Simulation summary

Calculations on hexagonal Y2Tc3Ru in P63/mmc with r2SCAN yield a formation energy ΔE_cp relative to the most competing phases of -33 meV/atom and a DOS at the Fermi level of 1.03 per eV per atom.
With anisotropic Eliashberg theory in r2SCAN, we obtain for Ti2AlO in P63/mmc (spin-orbit: if heavy) a T_c (anisotropic Eliashberg, r2SCAN, any SOC correction included) of 1.3 K.
With r2SCAN, we obtain for monoclinic PbSbTe3 in Cm an enthalpy of formation of -0.2 eV atom⁻¹.
Calculations on tetragonal Bi2CuO4 in P4/ncc (temperature: 300) with Boltzmann equation in PET-OMat, on a structure that the potential relaxed and DFT didn't yield a relative weight of the Wigner coherence term in κ_lat at 300 K (BTE with an ML interatomic potential) of 10.00 %, a proportion of heat-carrying phonon scattering due to 4-phonon interactions at 300 K (Peierls-Boltzmann equation, machine-learning force field) of 7.0 %, a Λ at κ_cum/κ_L = 0.5 (MLP-based phonon BTE, 300 K) of 47.2 nm, a MLIP lattice thermal conductivity in the a direction at 300 K from the phonon BTE of 3.17 W/m·K, a bb component of the lattice thermal conductivity tensor at 300 K (BTE with MLIP force constants) of 3.17 W/m·K and a lattice thermal conductivity along [001] at 300 K obtained by solving the BTE with MLIP force constants of 3.72 W/m·K.
Calculations on anatase-type ZrO2 with fully quasi-harmonic phonons in HSE06 (with r2SCAN's k-mesh correction) yield an average linear thermal expansion coefficient at 300 K (HSE06, full QHA) of 2.1 ppm/°C. Experiment gives ZrO2 (phase not stated) a linear thermal expansion coefficient of 7.6 10⁻⁶/K (temperature range).
With r2SCAN, we obtain for orthorhombic Ti4CN2 in Cmmm a density of 4.99 g cm⁻³, a formation energy ΔE_cp relative to the most competing phases of -1 meV/atom and a DOS at the Fermi level of 0.33 per eV per atom.
Calculations on rhombohedral KIrTe2 in R-3m (carriers: electrons) with PBEsol, with the gap widened to HSE06's yield an electronic part of the relative permittivity after widening the bandgap to that of HSE06 of 10.5 and a static dielectric constant ε_0 with a scissor correction to the HSE06 gap of 12.9.
Calculations on orthorhombic Ti3B3N in Cmcm with r2SCAN yield a compression modulus of 249 GPa.